Crystal, System, Functional, Remark, Adsorption energy per H2O relative to the bare film (negative if favorable) [eV]
unsupported 4-cation-layer (001) slab cleaved from ferroelectric o-ZrO2 (Pca21), "polar axis c, with 2 H2O taken up on each face per 27 Å² cell, faces named by its polarization as cut", LDA on r²SCAN+rVV10 geometries, "the same calculation in r2SCAN+rVV10 missed its lab check; the film left that phase as it relaxed, and what it became depends on the search; rough, as the bare film leaves this phase", -1.901
a free-standing (010) film of 2 cation layers cut from polar orthorhombic (Pca21) Hf0.5Zr0.5O2, "polar axis c, Hf and Zr in alternate planes, with 2 H2O taken up on each face per 27 Å² cell", HSE06 on r²SCAN+rVV10 geometries, "the same calculation in r2SCAN+rVV10 missed its lab check; rough, as the bare film leaves this phase", -1.332